Simulation summary

1. the reaction acac* → CH3C(O)CHC(CH2)O* + H* on Ru(10-15), acac: acetylacetonate: rev-vdW-DF2 (remark: not checked against measurements) ΔE_rxn (species adsorbed separately) -0.31 eV
2. SiH3Cl* → SiH2Cl* + H* on O-precovered, Si-terminated tetragonal MoSi2(112) (12.1 O/nm²), A = 1.24 nm²: RPBE//rev-vdW-DF2 (remark: not checked against measurements; the surface itself rearranges; the layer has a lower arrangement that the search missed; may include a further rebuilding of the surface) ΔE_rxn (species adsorbed separately) -0.03 eV
3. AlH2(CH3CH(CH3)O)(ads) → AlH(CH3CH(CH3)O)(ads) + H(ads) on Al3Ti(110) (Al-terminated): r2SCAN+rVV10//rev-vdW-DF2 (remark: this method puts whole depositions too far uphill) ΔE_rxn (species adsorbed separately) 0.04 eV
4. the reaction Ru(CH3C(CH2)C(CH2)CH2)(CO)3* → Ru(CO)3* + CH3C(CH2)C(CH2)CH2* on Ru/Si-terminated CsCl-type RuSi(110): r2SCAN+rVV10//rev-vdW-DF2 (remark: this method puts whole depositions too far uphill) ΔE_rxn (species adsorbed separately) -0.03 eV
5. Al(CH3)3Cl(a) → Al(CH3)2Cl(a) + CH3(a), NiAl(110), Al/Ni termination: optB88-vdW//rev-vdW-DF2 (remark: this method puts whole depositions too far uphill) ΔE_rxn (species adsorbed separately) -0.41 eV
6. BPSG with an atomic ratio B:P:Si = 3:2:14 (modeled as Si28B6P4O75), reaction B-O + NH3 → B-NH2 + H-O of one molecule with one B-O bond, for cleavage of one 1.36 Å bond chosen for its low final-state energy, with attack on B bound to 3 O and the leaving O bridging 1 B and 1 Si at 149°: r2SCAN on r2SCAN+rVV10 geometries (remark: the same calculation in r2SCAN+rVV10 missed its lab check on reaction energies; the glass is a bond-switching model; other bonds change too) ΔrE relative to the infinitely separated molecule and glass, negative if exoergic -0.52 eV
7. amorphous WO3 with 4.1 OH per nm² (a model of tungsten's native oxide), reaction O-H* + SiMe3(NMe2) → O-SiMe3* + HNMe2 (SiMe3(NMe2) = (dimethylamino)trimethylsilane), 1.46 nm² cell: ωB97M-V//r2SCAN+rVV10 (remark: not checked against measurements; one patch of a glass that a learned potential made) reaction energy with the products still adsorbed, referenced to the separated reactants -0.90 eV, net reaction energy with reactants and products at infinite separation -0.73 eV, by-product desorption energy 0.18 eV
8. Mo (110), bare, reaction MoO2Cl2 → MoO2Cl* + Cl* at a full inhibitor layer of (dimethylamino)trimethylsilane (bound by SiMe3(NMe2) → SiC5H14N* + ½ H2; 2.0 per nm²), supercell area of 1.54 nm²: rev-vdW-DF2//r2SCAN+rVV10 (remark: not checked against measurements; the inhibitors move aside, over an unknown barrier) reaction energy with the products still adsorbed, referenced to the separated reactants -4.92 eV
9. hydroxylated (-111) surface of monoclinic ZrO2, with 4.5 bridging OH groups per nm², reaction [C2H5O]* + MoO2Cl2 → Cl* + [C2H5O]MoO2Cl at a full inhibitor layer of ethanol (bound by EtOH + OH* → C2H5O* + H2O; 4.5 per nm²), supercell area of 1.33 nm²: ωB97M-V//r2SCAN+rVV10 (remark: not checked against measurements; other bonds change too) net reaction energy with reactants and products at infinite separation -0.02 eV
10. a-SiO2 (4.1 OH/nm²), reaction O-H* + Ru(acac)2(CO)2 → O-Ru(acac)(CO)2* + Hacac (Ru(acac)2(CO)2 = bis(acetylacetonato)dicarbonylruthenium) at a full inhibitor layer of acetic acid (bound by AcOH + OH* → C2H3O2* + H2O; 3.4 per nm²), supercell area of 1.45 nm²: rev-vdW-DF2//r2SCAN+rVV10 (remark: not checked against measurements; one patch of a glass that a learned potential made; other bonds change too; the slab has a lower form) reaction energy with the products still adsorbed, referenced to the separated reactants 0.79 eV, net reaction energy with reactants and products at infinite separation 0.75 eV
11. a-HfO2 (6.7 OH/nm²), reaction O-H* + HfCpCl3 → O-HfCl3* + CpH (HfCpCl3 = trichloro(cyclopentadienyl)hafnium) at a full inhibitor layer of bis(dimethylamino)dimethylsilane (bound by SiMe2(NMe2)2 + H* → SiC4H12N* + C2H7N; 1.7 per nm²), less one molecule per cell,, supercell area of 1.19 nm²: ωB97M-V//r2SCAN+rVV10 (remark: not checked against measurements; one patch of a glass that a learned potential made; other bonds change too) net reaction energy with reactants and products at infinite separation -0.66 eV
12. hydroxylated rutile SnO2(110) with terminal OH at 4.7 nm⁻² and bridging OH at 4.7 nm⁻², reaction O-H* + (O)2Sn(NMe2)2* → (O)3Sn(NMe2)* + HNMe2 (later ligand exchange; following O-H* + Sn(NMe2)4 → O-Sn(NMe2)3* + HNMe2 and then O-H* + O-Sn(NMe2)3* → (O)2Sn(NMe2)2* + HNMe2; the grafted Sn is bonded to two O of the surface), surface supercell of 1.29 nm²: r2SCAN+rVV10 (remark: not checked against measurements; charge probably enters the slab's conduction band, so it's sensitive to the k-mesh and method; sensitive to the slab's thickness; the proton has already passed before the step; the starting fragment isn't quite the equation's) ΔE_rxn (adsorbed products, before desorption) 1.47 eV, product desorption energy 0.52 eV
13. Cu2O(100) with 5.6 bridging OH per 100 Å² (model for the native oxide on copper), reaction RuCpEt(CO)2 → Ru(C5H5)(CO)2* + Et* (RuCpEt(CO)2 = dicarbonyl(cyclopentadienyl)(ethyl)ruthenium), supercell area of 1.43 nm²: rev-vdW-DF2//r2SCAN+rVV10 (remark: not checked against measurements; the path runs on past a lower product) reaction energy with the products still adsorbed, referenced to the separated reactants 0.63 eV
14. the reaction Rh(cyclo[CH2CHCHCHCHCH])* → Rh* + cyclo[CH2CHCHCHCHCH]* on Rh(111): rev-vdW-DF2 (remark: this method puts whole depositions too far uphill) ΔE_rxn (species adsorbed separately) -0.04 eV
15. a-Si3N4 with 4.3 NH2/nm² and 4.3 NH/nm², reaction NH2* + MeSO3H → O3SMe* + NH3 (MeSO3H = methanesulfonic acid), supercell area of 1.16 nm²: r2SCAN+rVV10 (remark: not checked against measurements; its edge-sharing tetrahedra may be unusually reactive; one patch of a glass that a learned potential made; the slab has a lower form) reaction energy with the products still adsorbed, referenced to the separated reactants -1.37 eV, net reaction energy with reactants and products at infinite separation -1.02 eV, by-product desorption energy 0.35 eV
16. the reaction CH2NH* → CH2* + NH* on Sc/Si-terminated ScSi(010) (axes c < a < b): rev-vdW-DF2 (remark: not checked against measurements; the program warned about an electronic state) ΔE_rxn (species adsorbed separately) 0.01 eV
17. Si(100)-(2×1):H with one H per dimer atom, reaction RuCpEt(CO)2 → Ru(C5H5)Et(CO)* + CO (RuCpEt(CO)2 = dicarbonyl(cyclopentadienyl)(ethyl)ruthenium), supercell area of 1.18 nm²: ωB97M-V//r2SCAN+rVV10 (remark: not checked against measurements) reaction energy with the products still adsorbed, referenced to the separated reactants -0.15 eV, net reaction energy with reactants and products at infinite separation 0.00 eV, by-product desorption energy 0.16 eV
18. chlorine-covered silicon (001) 2×1 surface, reaction SiH4(g) + Cl* → H* + SiH3Cl(g) (exchange with a surface group; the two bonds swap partners) at a surface Ge atom next to Ge, surface supercell of 2.36 nm²: r2SCAN+rVV10 (remark: not checked against measurements; other bonds change too) net reaction energy including product desorption, from separated reactants to separated products -0.26 eV, product-complex energy relative to the separated reactants (products adsorbed, not yet desorbed) -0.15 eV
19. clean amorphous InGaZnO4 surface, etch step *In + *OH + HCl(g) → *In-Cl + H2O(g) (HCl turning OH into H2O, with its Cl going to In; once the site has reacted with 1 HCl), cell area 1.16 nm²: r2SCAN+rVV10 (remark: not checked against measurements; one patch of a glass that a learned potential made; other bonds change too; the reference surface relaxed to a lower form) reaction energy ΔE = E(separated products) − E(separated reactants) -0.18 eV, final-state energy before desorption, relative to the separated reactants -1.44 eV, E_des of the gaseous product 1.26 eV
20. the reaction Co(Me-amd)2* + H* → Co(Me-amd)* + HMe-amd* on Si-terminated CoSi2(111), HMe-amd: N,N'-dimethylacetamidine, Me-amd: N,N'-dimethylacetamidinate: RPBE//rev-vdW-DF2 (remark: this method puts whole depositions too far uphill) ΔE_rxn (species adsorbed separately) -1.32 eV
21. surface decomposition of CH3CHC* to CH2CHC* + H* on the Si termination of TiSi2(111) in the C54 phase: r2SCAN+rVV10//rev-vdW-DF2 (remark: not checked against measurements) ΔE_rxn (species adsorbed separately) 0.29 eV
22. the reaction COH* → OH* + C* on Si-terminated MnP-type RhSi(011) (axes b < a < c): r2SCAN+rVV10//rev-vdW-DF2 (remark: not checked against measurements) ΔE_rxn (species adsorbed separately) -1.04 eV
23. the reaction cyclo[CH2CH2CH2CH2CH]* → cyclo[CH2CH2CH2CHCH]* + H* on Ni(111): r2SCAN+rVV10//rev-vdW-DF2 (remark: not checked against measurements) ΔE_rxn (species adsorbed separately) -0.48 eV
24. a-TiO2 (4.1 OH/nm²), reaction [C2H3O2]* + Ru(tmm)(CO)3 → [C2H3O2]Ru(tmm)(CO)2* + CO (Ru(tmm)(CO)3 = tricarbonyl(trimethylenemethane)ruthenium) at a full inhibitor layer of acetic acid (bound by AcOH + OH* → C2H3O2* + H2O; 4.1 per nm²), supercell area of 1.46 nm²: ωB97M-V//r2SCAN+rVV10 (remark: not checked against measurements; its electronic state is in doubt; one patch of a glass that a learned potential made) reaction energy with the products still adsorbed, referenced to the separated reactants 0.40 eV, net reaction energy with reactants and products at infinite separation 0.68 eV
25. elementary step HCO* → CO* + H* on the N-terminated (10-11) surface of ε-phase TaN: rev-vdW-DF2 (remark: not checked against measurements) ΔE_rxn (species adsorbed separately) 0.44 eV
26. reaction C2* → 2 C* on Al/Sc-terminated Al3Sc(111) precovered with 13.8 Al per nm², A = 1.16 nm²: r2SCAN+rVV10//rev-vdW-DF2 (remark: not checked against measurements) ΔE_rxn (species adsorbed separately) -1.22 eV
27. dissociation of adsorbed CH3CC into adsorbed CH2CC and an adsorbed H atom on Si-terminated IrSi(011) (axes b < a < c): r2SCAN+rVV10//rev-vdW-DF2 (remark: not checked against measurements) ΔE_rxn (species adsorbed separately) 0.58 eV
28. dissociation step *CCHCHCCCHCC → *CCHCHCCCHC + *C on the (211) facet of Ir: optB88-vdW//rev-vdW-DF2 (remark: not checked against measurements) ΔE_rxn (species adsorbed separately) -0.07 eV
29. reaction Ir(EtCp)(cod)* → Ir(cyclo[CH2CH2CHCHCH2CHCHCH])(EtCp)* + H* on Al/Ir-terminated IrAl(110), cod: 1,5-cyclooctadiene: rev-vdW-DF2 (remark: this method puts whole depositions too far uphill) ΔE_rxn (species adsorbed separately) -1.50 eV
30. decomposition CH3CHCH* → CH2CHCH* + H* over Ni-terminated δ-Ni2Si(100), indexed with b < a < c: r2SCAN+rVV10//rev-vdW-DF2 (remark: not checked against measurements) ΔE_rxn (species adsorbed separately) 0.34 eV
31. surface reaction CH3CH_ads → CH2CH_ads + H_ads on single-crystal Co(0001): rev-vdW-DF2 (remark: not checked against measurements) ΔE_rxn (species adsorbed separately) -0.13 eV
32. Ti(NH2)* dissociation to Ti* + NH2* over N/Ti-terminated TiN(100): r2SCAN+rVV10//rev-vdW-DF2 (remark: this method puts whole depositions too far uphill) ΔE_rxn (species adsorbed separately) 1.63 eV